[HSE06 (relaxed in HSE06) + transition-state theory with r2SCAN prefactors] O-vacancy defect in low-density a-InGaZnO4 (5.24 g cm⁻³), simulation cell of 168 atoms, sample ID 8 (remark: a learned potential made the glass; not checked against measurements): Ea(D) of the defect (q = +2, 100–400 °C) = 1.71 eV, common logarithm of the pre-exponential diffusion constant D₀ in cm² s⁻¹, charge state +2, 100 to 400 °C = -1.0